According to HSE06, the (010) surface of Hf2CuGe2 (space group C2/m) (5.7 Å film) has an E_vac − E_F of 4.23 eV. According to r2SCAN, a sheet of TaGeTe4 (space group Cmc21) (2 layers) has an E_vac − E_F of 4.57 eV. According to HSEsol, the (110) surface of IrPtNi3Al5 (space group P4mm) (4.1 Å film) has an E_vac − E_F of 4.98 eV. At the HSE06 level, an intermetallic FeIrPt₆(100) slab (space group I4/mmm, tetragonal) (slab thickness = 9.6 Å) (remark: doubtful) shows an E_vac − E_F of 5.43 eV.